Simulation summary

DFT (PBEsol) run on Ga8ScCa (space group C2/m, no. 12), applied [001]–[010] shear of +0.75% finished: energy difference ΔE with respect to the unstrained lattice = 0.067 meV atom⁻¹, shear stress component = 0.161 GPa
SevenNet-0 (machine-learned potential) run on Ru2LaKO6 (space group P4/mmm, no. 123), under uniaxial strain of +2.4% in the [001] direction, other dimensions fixed finished: energy difference ΔE with respect to the unstrained lattice = 5.315 meV atom⁻¹, applied uniaxial stress (σ > 0 for tension) = 5.474 GPa
DFT (PBEsol) run on YAlO3 (space group R-3c), +1% biaxial strain in the (0001) plane, other dimensions held finished: energy difference ΔE with respect to the unstrained lattice = 3.086 meV atom⁻¹, mean in-plane normal stress in the tension-positive convention = 5.251 GPa
PET-OMat-S (machine-learned potential) run on orthorhombic Ti2La2O7 (space group Cmc2_1, no. 36), -1.5% (001) biaxial strain finished: energy difference ΔE with respect to the unstrained lattice = 3.894 meV atom⁻¹, mean in-plane normal stress in the tension-positive convention = -3.229 GPa
DFT (PBE) run on SnGeS3Se (space group Ima2), +3% biaxial strain in the (001) plane, other dimensions held finished: energy difference ΔE with respect to the unstrained lattice = 11.64 meV atom⁻¹, mean in-plane normal stress in the tension-positive convention = 2.440 GPa
DFT (PBEsol) run on Mg2SiGeO6 (space group Cm), +1.12% shear strain between [010] and [100] finished: energy difference ΔE with respect to the unstrained lattice = 0.080 meV atom⁻¹, shear stress component = 0.234 GPa
optB88-vdW run on cubic AlLaO3, applied [110]–[001] shear of +1.5% finished: energy difference ΔE with respect to the unstrained lattice = 1.295 meV atom⁻¹, shear stress component = 2.500 GPa
PET-OMAD-S (machine-learned potential) run on cubic ZrBaO3 (space group Pm-3m, no. 221), +0.8% (110) biaxial strain finished: energy difference ΔE with respect to the unstrained lattice = 1.740 meV atom⁻¹, mean in-plane normal stress in the tension-positive convention = 2.341 GPa
DFT (LDA) run on GaScN2 (space group P3m1, no. 156), +3% (11-20) biaxial strain finished: energy difference ΔE with respect to the unstrained lattice = 17.93 meV atom⁻¹, mean in-plane normal stress in the tension-positive convention = 7.772 GPa
CHGNet 0.3.0 (machine-learned potential) run on AlGaW4C2 (space group P-6m2, no. 187), under uniaxial strain of +1% in the [0001] direction, other dimensions fixed finished: energy difference ΔE with respect to the unstrained lattice = 0.805 meV atom⁻¹, applied uniaxial stress (σ > 0 for tension) = 2.103 GPa
DFT (PBE) run on In2CTe (space group R3m, no. 160), +1% (0001) biaxial strain finished: energy difference ΔE with respect to the unstrained lattice = 1.759 meV atom⁻¹, mean in-plane normal stress in the tension-positive convention = 1.134 GPa
DFT (PBEsol) run on Ga7N2P5 (space group R3m), +1.5% biaxial strain in the (0001) plane, other dimensions held finished: energy difference ΔE with respect to the unstrained lattice = 5.345 meV atom⁻¹, mean in-plane normal stress in the tension-positive convention = 3.220 GPa
SevenNet-l3i5 (machine-learned potential) run on FeNi (space group C2/m, no. 12), +1.5% (001) biaxial strain, out-of-plane dimension fixed finished: energy difference ΔE with respect to the unstrained lattice = 6.423 meV atom⁻¹, mean in-plane normal stress in the tension-positive convention = 5.991 GPa
SevenNet-l3i5 (machine-learned potential) run on PtFe (space group R-3m), +4.5% shear strain between [0001] and [1-100] finished: energy difference ΔE with respect to the unstrained lattice = 5.382 meV atom⁻¹, shear stress component = 2.607 GPa
DFT (PBE) run on In5S5Cl (space group P21/m), +0.75% biaxial strain in the (001) plane finished: energy difference ΔE with respect to the unstrained lattice = 0.428 meV atom⁻¹, mean in-plane normal stress in the tension-positive convention = 0.401 GPa
PET-OMat-S+D3(BJ) (machine-learned potential) run on CdZn2O3 (space group Cmc2_1, no. 36), +3% (001) biaxial strain, out-of-plane dimension fixed finished: energy difference ΔE with respect to the unstrained lattice = 19.55 meV atom⁻¹, mean in-plane normal stress in the tension-positive convention = 7.292 GPa
Stillinger-Weber (force field) run on Zn2CdS2Te (space group P3m1, no. 156), +1% (11-20) biaxial strain finished: energy difference ΔE with respect to the unstrained lattice = 2.035 meV atom⁻¹, mean in-plane normal stress in the tension-positive convention = 1.329 GPa
PET-MAD-S 1.6+D3(BJ) (machine-learned potential) run on BiSbTe3 (space group R3m), -0.75% uniaxial strain along [11-20] finished: energy difference ΔE with respect to the unstrained lattice = 0.200 meV atom⁻¹, applied uniaxial stress (σ > 0 for tension) = -0.282 GPa
PET-OMAD-S (machine-learned potential) run on Mg2ZnO3 (space group C2/m), -3% biaxial strain in the (010) plane, other dimensions held finished: energy difference ΔE with respect to the unstrained lattice = 24.09 meV atom⁻¹, mean in-plane normal stress in the tension-positive convention = -14.21 GPa
CHGNet 0.3.0+D3(BJ) (machine-learned potential) run on Ta2O5 (space group Pmmn, no. 59), -1.5% (100) biaxial strain, out-of-plane dimension fixed finished: energy difference ΔE with respect to the unstrained lattice = 9.675 meV atom⁻¹, mean in-plane normal stress in the tension-positive convention = -6.892 GPa
GFN1-xTB (tight binding) run on HfSi2N4 (space group R3m), -1% biaxial strain in the (11-20) plane finished: energy difference ΔE with respect to the unstrained lattice = 2.127 meV atom⁻¹, mean in-plane normal stress in the tension-positive convention = -3.386 GPa
DFT (PBEsol) run on Ga4ZnNi (space group C2/m, no. 12), -2.25% (001) biaxial strain, out-of-plane dimension fixed (remark: doubtful) finished: energy difference ΔE with respect to the unstrained lattice = 11.31 meV atom⁻¹
GFN1-xTB (tight binding) run on GaAlAs2 (space group P3m1), +1.2% biaxial strain in the (0001) plane finished: energy difference ΔE with respect to the unstrained lattice = 2.679 meV atom⁻¹, mean in-plane normal stress in the tension-positive convention = 1.529 GPa
MACE-MPA-0 (machine-learned potential) run on SrPbTiSnO6 (space group Pmm2), +3% biaxial strain in the (001) plane, other dimensions held finished: energy difference ΔE with respect to the unstrained lattice = 21.77 meV atom⁻¹, mean in-plane normal stress in the tension-positive convention = 7.955 GPa
MACE-MPA-0+D3(BJ) (machine-learned potential) run on In5GaAsP2Sb3 (space group Pm), +5.4% shear strain between [010] and [001] finished: energy difference ΔE with respect to the unstrained lattice = 4.842 meV atom⁻¹, shear stress component = 0.971 GPa
DFT (PBEsol) run on NiCoSi4 (space group P4/mmm, no. 123), +3% (001) biaxial strain, out-of-plane dimension fixed (remark: doubtful) finished: energy difference ΔE with respect to the unstrained lattice = 24.88 meV atom⁻¹
PET-OMAD-S (machine-learned potential) run on WMo3C4 (space group P63/mmc), +2.4% biaxial strain in the (0001) plane finished: energy difference ΔE with respect to the unstrained lattice = 22.74 meV atom⁻¹, mean in-plane normal stress in the tension-positive convention = 14.20 GPa
DFT (PBE) run on SnCdSiGeO7 (space group P1, no. 1), +2% (001) biaxial strain, out-of-plane dimension fixed finished: energy difference ΔE with respect to the unstrained lattice = 9.171 meV atom⁻¹, mean in-plane normal stress in the tension-positive convention = 5.807 GPa
DFT (PBEsol) run on AgLiNa6S4 (space group C2/m, no. 12), +1% (010) biaxial strain finished: energy difference ΔE with respect to the unstrained lattice = 0.701 meV atom⁻¹, mean in-plane normal stress in the tension-positive convention = 0.534 GPa
SevenNet-0+D3(BJ) (machine-learned potential) run on ZrHfS4 (space group P2/m, no. 10), -2% (100) biaxial strain finished: energy difference ΔE with respect to the unstrained lattice = 8.579 meV atom⁻¹, mean in-plane normal stress in the tension-positive convention = -3.225 GPa
PET-OMAD-S+D3(BJ) (machine-learned potential) run on Zr3HfO8 (space group Amm2, no. 38), +1.5% (001) biaxial strain finished: energy difference ΔE with respect to the unstrained lattice = 8.363 meV atom⁻¹, mean in-plane normal stress in the tension-positive convention = 8.092 GPa
DFT (PBE) run on Li2AsPS6 (space group Cm, no. 8), +1% (100) biaxial strain finished: energy difference ΔE with respect to the unstrained lattice = 0.304 meV atom⁻¹, mean in-plane normal stress in the tension-positive convention = 0.218 GPa